formula  symmetry  theory  result
C11H14O4  P21, monoclinic  r2SCAN+rVV10  hole mass (along b) 4.3 m_e; hole mass (at 4° from c) 4.8 m_e; hole mass (at 4° from the normal to the bc plane) 12 m_e
Bi2FeAlO6  R3, rhombohedral  r2SCAN+U shifted to the HSE06 gap  refractive index at 589 nm (across c) 2.47; refractive index at 589 nm (along c) 2.39
Ca3Cu2In3  C2/m, monoclinic  r2SCAN  absorption of a small sphere in water (400 to 700 nm) 27 μm²/μm³; absorption of a small sphere in water (700 to 1350 nm) 5.3 μm²/μm³
Ba3MnU2S9  P-3m1, trigonal  r2SCAN+rVV10  nearest neighbours (Mn–S) 2.46 Å; nearest neighbours (U–S) 2.53 Å; nearest neighbours (Ba–S) 3.51 Å
MgGa2H2F6  P-3m1, trigonal  HSE06  calculated least direct gap 7.80 eV; calculated band gap with spin-orbit coupling 7.64 eV
MgInGa  Amm2, orthorhombic  r2SCAN  colour CIELAB (L*) 94; colour CIELAB (a*) 1; colour CIELAB (b*) 0.00; colour CIELAB (C*) 1
Sc6Ga2Al  P-62m, hexagonal  r2SCAN  plasma frequency 2.89 eV; rms Fermi velocity 3.77 ×10⁵ m/s; resistivity times mean free path 23.7 ×10⁻¹⁶ Ω m²; lowest plasma frequency 1.39 eV; highest plasma frequency 4.61 eV; resistivity times mean free path along best axis 10.0 ×10⁻¹⁶ Ω m²
Cs2Se5  P212121, orthorhombic  r2SCAN+rVV10  calculated least direct gap 1.11 eV
ScMn6Al6  Imm2, orthorhombic  r2SCAN  calculated band gap 0.00 eV
NiRh4CuIn2  P4/mmm, tetragonal  r2SCAN  log moment slope with log volume 0.94; hydrostatic bulk modulus 189 GPa
Mg3Ag2Bi  P4/mmm  r2SCAN  formation energy -0.15 eV/atom
RhRuS4  P21/c, monoclinic  r2SCAN  formation energy -0.58 eV/atom